Calculated properties

formula	symmetry	system	theory	remark	result
interstitial Pb impurity in hydrogenated silicon nitride dielectric (amorphous SiN:H, [H] = 20 at.%)	-	charge q = +2, EF − E_VBM = Eg/2, mean of the per-cell minimum-energy sites	HSE06 on r²SCAN geometries	not checked against measurements; the glass is a bond-switching model; the guest binds to a flaw of the glass in some cells	insertion energy relative to an isolated Pb atom -0.47 eV
short-circuited capacitor of tetragonal P42/nmc Hf0.5Zr0.5O2(100) with Ta-terminated TaN(111) electrodes	-	8 cation planes thick, ordered alloy, clamped to the polar phase's lattice, pseudocubic indices, fourfold axis in the plane along the polar phase's long axis, rock-salt TaN strained to fit the film, abrupt single-domain model	LDA on r²SCAN+rVV10 geometries	not checked against measurements; some inner layers became distorted; an electrode reconstructed; rough, as the potential in the film isn't linear	electric field across the film thickness (magnitude) 0.3 MV/cm
wurtzite aluminum nitride	-	Ca dopant on an Al site neighboring a Zr dopant on an Al site, charge +1, spin 1/2, about C1 symmetry, nucleus: N with 3 Al at 1.90 to 1.94 Å and 1 Ca at 2.19 Å, with the most spin	DD-PBE0 on HSE06 geometries	-	a_iso(¹⁴N) 24.0 MHz; ¹⁴N anisotropic hyperfine constant b (A∥ = a + 2b) 35.6 MHz; quadrupolar coupling constant CQ for nitrogen-14 4.97 MHz; local spin population from Voronoi analysis 0.744 electrons
otherwise H-covered Si(110)	-	band of the Si-H stretch of SiH bonded to three Si (2 modes per cell) at the reacting site after the step SnH4(g) → SnH3* + H* (at two bonded surface atoms (bare Si and bare Si)), 1.3 nm² cell	PBEsol	the product may have lower forms	average interatomic distance in the bonds that stretch 1.508 Å
I41/amd TiO2 (anatase) as a freestanding (101) slab 6 cation layers thick	-	2×1, bare, 1 Be for Ti and 1 O vacancy per cell (39 Å²), dopants in the cation layer just beneath the outermost one	LDA on r²SCAN+rVV10 geometries	the same calculation in r2SCAN+rVV10 missed its lab check	Be segregation energy relative to the film centre, negative when favourable -0.204 eV per Be
amorphous indium gallium oxide with an atomic In:Ga ratio of 2:1	-	In atom (bonded to 6 O; 3.06 Å from the defect) at interstitial H (charge -1; as a hydroxyl; nearest metals In at 2.4 Å, Ga at 2.4 Å, In at 2.6 Å, In at 2.6 Å and In at 3.1 Å)	LAK on r²SCAN geometries	such values missed their lab check, which had only other elements; a learned potential made the glass; metals trap two of the electrons, and in HSE06 such forms are almost never as stable as charge +1; includes a lasting rearrangement of the glass	indium-115 quadrupolar coupling C_Q 135 MHz
H diffusion along the (20-21)[1-210] symmetric tilt grain boundary in hcp Ru	-	-	PBEsol	the same calculation in r2SCAN missed its lab check	energy of H in the substitutional position above its ground-state configuration there 1.75 eV; energy penalty for interstitial occupancy by H relative to its most stable state there 0.00 eV
wurtzite Zn0.67Mg0.33O with silicon substituted on 2.08% of cation sites and a compensating cation-vacancy concentration of 2.08% of cation sites	-	stress-free, Zn30Mg16SiO48 SQS supercell, one configuration, monodomain	r²SCAN+rVV10	not checked against measurements	elastic stiffness C11 190 GPa; elastic stiffness C12 110 GPa; elastic stiffness C13 100 GPa; elastic stiffness C33 181 GPa; elastic stiffness C44 41 GPa
4H-silicon carbide	-	Ga dopant on a Si site neighboring a S dopant on a C site, 4H polytype, charge +1, Cs symmetry, atom: the defect's S, with 3 Si and 1 Ga as neighbours	RPBE at r²SCAN's lattice	-	Einstein frequency along the stiffest axis (all other atoms fixed) 420 1/cm
zinc-blende GaSb	F-43m	interstitial Mg, charge +2, no free-carrier scattering, 1e20 defects/cm³, 300 K, relaxation-time approximation	r²SCAN + T-matrix and Boltzmann transport	this method missed its lab check on dopants that give free carriers; the defect's scattering is probably a little low	phonon frequency at 50% cumulative lattice thermal conductivity 1.1 THz; phonon mean-free-path threshold below which 50% of heat conduction occurs 660 nm
complex of one oxygen vacancy and 2 hydrogen atoms near the interface of SiO2 on the polar surfaces of GaN	-	1.4 Å into amorphous SiO2 from interface 2 (N face, (000-1), of GaN)	r2SCAN	one site in one model; includes a wider rearrangement of the stack; not checked against measurements	total detachment energy of 2 H to free atoms at unchanged charge state +2 4.60 eV; Eb(2 H), free-atom reference, positive if bound, EF = E_VBM + Eg/2 of GaN 4.60 eV
intergranular diffusion of Bi along the Σ5 (310)[001] symmetrical tilt boundary in fcc Cu	-	-	PBEsol	the same calculation in r2SCAN missed its lab check	energy of Bi in the substitutional position above its ground-state configuration there 0.07 eV; Bi interstitial(cy) energy relative to the Bi ground-state configuration there 0.34 eV
intermediate 1 in the scission of the Zr-O bond of ZrO2 (cluster model Zr(OH)3-OZr(OH)3) by H3PO4 in an aqueous medium	-	4 further explicit waters, etchant at 1 mol/L, a path on which the metal first binds the new group; at this point: with the bond whole and a new group other than water on the metal	ωB97M-V/SMD//B3LYP-D4	-	Wiberg bond index of the Zr–O bond to the leaving group 0.48; IAO charge on the central Zr atom 1.76 e; intrinsic atomic orbital (IAO) charge of the departing oxygen -0.83 e
amorphous indium gallium oxide with an atomic In:Ga ratio of 1:1	-	metal with a share of the trapped electrons at an O vacancy holding one H (charge -1; with two electrons trapped on metals)	r2SCAN	such values missed their lab check; a learned potential made the glass; some sites may ionize in a larger cell; some sites aren't minima in HSE06; some sites include a lasting rearrangement of the glass; most sites are probably less stable than at charge +1	mean absolute ⁷¹Ga quadrupolar coupling constant C_Q over 24 sites where that atom is Ga 22.7 MHz; absolute ⁷¹Ga C_Q (lowest of 24 sites where that metal is Ga) 12.2 MHz; magnitude of the strongest ⁷¹Ga NMR quadrupolar coupling C_Q among 24 such Ga sites 52.8 MHz; ⁷¹Ga NMR C_Q magnitude spread (1σ, 24 sites where that atom is Ga) 8.8 MHz; mean absolute ⁷¹Ga quadrupolar coupling constant C_Q for the 15 GaO_3 sites 23.4 MHz; mean absolute ⁷¹Ga quadrupolar coupling constant C_Q for the 6 GaO_4 sites 18.3 MHz
HfZrO4	Cmmm	Pt on Zr's site	G₀W₀@r²SCAN + r²SCAN relaxation energies	spin-orbit coupling matters here, and is left out; less sure for a partly filled d or f shell; a charge may not be stable; the host's gap may be too narrow; not converged with the cell's size; not checked against measurements	(0/-) acceptor level above the valence band 3.48 eV; (-/2-) double acceptor level above the valence band 3.63 eV
sinoite (disilicon dinitride oxide)	-	B dopant on a Si site neighboring a B dopant on a Si site, charge -1, spin 1/2, about C1 symmetry, nucleus: N with 2 B at 1.68 to 1.69 Å and 1 Si at 1.79 Å, with the most spin	PBEsol on HSE06 geometries	-	a_iso(¹⁴N) 21.5 MHz; ¹⁴N anisotropic hyperfine constant b (A∥ = a + 2b) 32.8 MHz; quadrupolar coupling constant CQ for nitrogen-14 2.72 MHz; local spin population from Voronoi analysis 0.692 electrons
hydroxylated (0001) surface of α-Al2O3 at a bridging OH coverage of 15.3 nm⁻²	-	band of the O-H stretch of hydrogen-bonded OH bonded to two Al (one mode per cell) at the reacting site before the step Ru(chd)(CO)3 → Ru(chd)(CO)2* + CO (chd = 1,3-cyclohexadiene), 1.4 nm² per periodic cell	PBEsol	-	average interatomic distance in the bonds that stretch 0.989 Å
Zn2SnO4 (P4122) with Hf at 3.12% of the Zn positions and a dopant density of 7.7×10^20 cm^-3	-	charge-neutral periodic doping, site bonded to 6 oxygen atoms, cell fixed to the undoped r2SCAN lattice, no spin-orbit interaction	LAK on r²SCAN geometries	not checked against measurements	Fermi energy measured from the bottom of the conduction band for rigid filling of the undoped host bands with as many electrons 1.361 eV; electronic density of states at EF from the undoped band structure, rigidly filled with the same number of conduction electrons 2.2e+21 per eV per cm³
BiSbTe3	P2/m	Re on Sb's site, an ordered alloy	HSE06	an unsure finite-size correction; this method missed its lab check on levels	zero-phonon line for hole capture in charge state 0 0.46 eV; E_rel (h⁺ capture at q = 0) 0.08 eV; emission peak energy for radiative hole capture in charge state 0 0.38 eV; free-to-bound emission linewidth at 300 K (hole capture in charge state 0) 0.15 eV
P adatom on Al(100)	-	-	PBEsol	not checked against measurements	adsorption energy relative to the free atom (negative = bound) -4.915 eV
protonolysis reaction Ga(C2H5)(CH3O)2(g) + CH3OH(g) → Ga(CH3O)3(g) + C2H6(g)	-	-	PW6B95-D3(BJ)//ωB97X-D3(BJ)	-	heat of reaction ΔH at 298 K -57.8 kJ mol⁻¹
bare Si0.5Ge0.5(100), with buckled dimers (p(2×2))	-	C atom (in CH3AlCl; bonded to 3 H and Al) of reacted AlMe2Cl (split into CH3AlCl (on Ge and Si) and CH3 (on Si)), coverage 0.82 per nm²	HSE06 ΔSCF on r²SCAN+rVV10 geometries	its lab check passed, but had no case like this; one random arrangement of the alloy; other products may be lower	C 1s binding energy (referenced to the vacuum level of the adsorbate-free surface, calibrated to one measured line) 288.88 eV
W(110), with half a layer of O in threefold hollows (2×1)	-	band of the antisymmetric deformation of CH3 bonded to N (mixed with the umbrella of CH3 bonded to N; 4 modes per cell) at the reacting site after the step SiMe3(NMe2) → SiMe3* + NMe2*, 1.1 nm² cell	r²SCAN+rVV10	the product may have lower forms	assigned motion's contribution to the vibrational band 68 %
N_O near the a-Al2O3/bixbyite In2O3(001) interface	-	2.5 Å deep in bixbyite-phase In2O3, relative to interface 1	HISS	one site in one model; includes a wider rearrangement of the stack; an unsure charge correction; the same calculation in HSE06 missed its lab check	ε(+5/+4) − E_VBM of bixbyite In2O3 1.27 eV; ε(+4/0) − E_VBM of bixbyite In2O3 2.41 eV